Calculated properties

Q: What does RPBE//r2SCAN+rVV10 give for the ligand transfer F* + SiCl2(CH3)2 → Cl* + SiFCl(CH3)2, which hands Cl to a top Mg atom (originally bonded to 5 F) on MgF2(110) facet (1.58 nm² slab cell) (remark: not checked against measurements)?
A: The most strongly bound state energy found, relative to the isolated reactants is -0.24 eV.

Q: What does r2SCAN+rVV10 give for the ligand transfer F* + GeCl4 → Cl* + GeFCl3, which hands Cl to a top Al atom (originally bonded to 2 O and 2 F) on surface-fluorinated α-Al2O3(0001), 10.2 F nm⁻² (1.37 nm² slab cell) (remark: not checked against measurements; the starting site has a lower form)?
A: The most strongly bound state energy found, relative to the isolated reactants is -0.66 eV and the reaction energy from the most strongly bound state found to the separated products is 0.94 eV.

Task: estimate the HSE06-D3(BJ)//r2SCAN+rVV10 result for the ligand transfer F* + Ga(CH3)3 → CH3* + GaF(CH3)2, which hands CH3 to a top Zn atom (originally bonded to 4 F and 1 O) on fluorinated wurtzite ZnO(10-10), with 11.9 F per nm² (1.34 nm² cell) (remark: not checked against measurements; the surface is metastable, as it has a lower form).
Answer: most strongly bound state energy found, relative to the isolated reactants -1.36 eV and reaction energy from the most strongly bound state found to the separated products 1.62 eV

Q: What does HSE06-D3(BJ)//r2SCAN+rVV10 give for the ligand transfer F* + AlCl3 → Cl* + AlFCl2, which hands Cl to a top Ga atom (originally bonded to 5 F) on GaF3(01-12) at its fivefold site (2.01 nm² cell) (remark: not checked against measurements)?
A: The most strongly bound state energy found, relative to the isolated reactants is -2.98 eV.

Q: What does HSE06-D3(BJ)//r2SCAN+rVV10 give for the ligand transfer F* + HBr → Br* + HF, which hands Br to a top Al atom (originally bonded to 5 F) on α-AlF3(01-12) at its fivefold site (1.92 nm² cell) (remark: not checked against measurements)?
A: The most strongly bound state energy found, relative to the isolated reactants is -1.21 eV.

Task: estimate the ωB97M-V//r2SCAN+rVV10 result for the ligand transfer F* + AlCl(CH3)2 → CH3* + AlFCl(CH3), which hands CH3 to a top Zn atom (originally bonded to 5 F) on ZnF2(110) (1.65 nm² cell) (remark: not checked against measurements).
Answer: most strongly bound state energy found, relative to the isolated reactants -2.54 eV and reaction energy from the most strongly bound state found to the separated products 2.91 eV

Q: What does HSE06-D3(BJ)//r2SCAN+rVV10 give for the ligand transfer F* + SiFCl3 → Cl* + SiF2Cl2, which hands Cl to a top La atom (originally bonded to 9 F) on LaF3(0001) facet (1.33 nm² slab cell) (remark: not checked against measurements)?
A: The most strongly bound state energy found, relative to the isolated reactants is -1.50 eV.

Q: What does ωB97M-V//r2SCAN+rVV10 give for the ligand transfer F* + BCl3 → Cl* + BFCl2, which hands Cl to the added Zr atom (originally bonded to 6 F) on β-ZrF4(100) with one added ZrF4 unit (1.54 nm² slab cell) (remark: not checked against measurements)?
A: The most strongly bound state energy found, relative to the isolated reactants is -0.88 eV and the reaction energy from the most strongly bound state found to the separated products is 0.55 eV.